Simulation summary

gallium mononitride, Mn dopant on a Ga site adjacent to a Li dopant on a Ga site, charge 0, spin 1, about Cs symmetry, nucleus: Ga with 4 N at 1.92 to 2.00 Å, 3.18 Å from the atom with the most spin, mean of 2 alike / DFT-HSE06 / C_Q(⁶⁹Ga): 25.6 MHz / nuclear quadrupole coupling asymmetry η: 0.21 / atomic spin population (Voronoi partitioning): 0.010 electrons / net s-electron spin within the atom's projector augmented-wave sphere: 0.004 electrons / site-projected net spin of p character (PAW sphere): 0.007 electrons
baddeleyite (zirconium oxide), N dopant on an O site adjacent to an Al dopant on a Zr site, charge +2, at a 3-fold site of O, C1 symmetry, local vibrational mode: the only one / RPBE at r2SCAN's lattice (remark: its lab check passed, but had no case like this) / ν_harm: 956 cm^-1
dissociation of adsorbed CH4 into adsorbed CH3 and adsorbed H on the Si-terminated (111) surface of CoSi2 precovered with 5.4 CH3 per nm², 1.12 nm² of surface per periodic cell / harmonic transition-state theory on optB88-vdW//rev-vdW-DF2 (remark: the same calculation in rev-vdW-DF2 missed its lab check on clean surfaces' barriers; the surface itself rearranges) / log10(k_f/s⁻¹) at 200 °C: -4.3 / log10(k_f/s⁻¹) at 300 °C: -1.8 / log10(k_f/s⁻¹) at 400 °C: 0.0 / log10 of the reactive sticking probability at 300 °C, assuming no blocking by the layer: -12.8
interstitial O in amorphous Ga-Zn oxide (Ga:Zn = 1:2), at a site where it rests at charge 0 as a peroxide ion, with O bonded to Ga at 1.94 Å, Ga at 1.94 Å, and O bonded to Zn at 2.05 Å, Zn at 2.06 Å / DD-PBE0 (remark: a learned potential made the glass; not checked against measurements, and a related check on crystals missed; one site in one model; a lower form exists; includes a lasting rearrangement of the glass) / (0/-2) defect level below the bottom of the conduction band: 2.05 eV / (0/-2) defect level above the top of the valence band: 1.96 eV
monoclinic Al7BN8 (Cm, monoclinic), Ag dopant on a B site, alloy with ordered site occupancies / DFT-r2SCAN (remark: this charge state isn't settled) / distance between Ag and its nearest neighbor N in the +1 charge state: 2.15 Å / displacement of Ag from the lattice site in charge state +1: 0.10 Å / distance between Ag and its nearest neighbor N in the 0 charge state: 2.17 Å / displacement of Ag from the lattice site in charge state 0: 0.18 Å
cubic Al3InAs4 (P-43m, cubic), S dopant on an As site, chemically ordered alloy, growth conditions giving the lowest formation energy, Δμ(S) = -1.71 eV, Δμ(As) = -0.7 eV with respect to elemental S and As / r2SCAN with HSE06 band edges (remark: not checked against measurements) / energy of formation for net charge +1 with the electron chemical potential at the VBM: -0.48 eV / energy of formation for net charge -1 with the electron chemical potential at the VBM: 3.67 eV / E_form (E_F at midgap): 0.59 eV
4H-SiC (P63mc) with Pb on 2.78% of the Si sites (1.3×10²¹ cm⁻³), periodic array of neutral dopants, site beside 4 C (hexagonal), at the undoped r2SCAN lattice, site symmetry 3m, no spin-orbit coupling / LAK on r2SCAN geometries (remark: not checked against measurements; another form is close in energy, and other methods may prefer it) / free carriers per dopant in the host bands: 0.00
reaction Cu(P(CH3)3)(Cp)* → Cu(P(CH3)3)* + (Cp)* on Al-terminated θ-CuAl2(001) precovered with 21.9 Cu per nm², 1.83 nm² of surface per periodic cell / rev-vdW-DF2 (remark: the layer has a lower arrangement that the search missed; the saddle has no imaginary mode on a rigid slab; the layer is metastable) / breaking Cu-C bond distance at the TS: 2.81 Å / net Bader charge of the adsorbate at the transition state: -0.02 e / ZPE correction to the forward barrier: 0.00 eV
Ni2AuSn4 (R-3m) / DFT-r2SCAN (remark: not checked against measurements) / dimensionless electron–phonon coupling λ_el-ph: 0.280 / λ_tr (∥ a): 0.289 / transport EPC constant λ_tr (c axis): 0.296 / logarithmic average phonon frequency ω_log: 12.2 meV
rhombohedral Bi3SbTe6 (R-3m, rhombohedral), Mg in an interstitial position, alloy with ordered site occupancies / DD-RSH-CAM / distance between Mg and its nearest neighbor Te in the +2 charge state: 2.91 Å
Co(tmeda)Cl2(ads) + Zn(ads) → Co(tmeda)Cl(ads) + ZnCl(ads) on Co(0001), tmeda: tetramethylethylenediamine / RPBE//rev-vdW-DF2 (remark: this method puts whole depositions too far uphill; a bond is so stretched that an adsorbate may be little more than its pieces; a pose with a barely broken bond is lower) / reaction energy at infinite separation of the adsorbed species: -0.19 eV
a-GaZnO (Ga:Zn = 1:1), H atom (of a hydroxyl; nearest O at 0.974 and 2.05 Å; its O has Zn at 1.96 Å (which has 4 O), Ga at 2.11 Å (5 O), Zn at 2.27 Å (5 O)) at interstitial H (charge -1; as a hydroxyl; nearest metals Zn at 2.4 Å, Zn at 2.5 Å, Ga at 2.6 Å, Ga at 2.8 Å and Zn at 3.0 Å) / HSE06 on r2SCAN geometries (remark: such values missed their lab check, which had only other elements; a learned potential made the glass; metals trap two of the electrons; includes a lasting rearrangement of the glass) / ²H quadrupolar coupling constant (C_Q): 0.271 MHz / asymmetry parameter of the nuclear quadrupole interaction: 0.03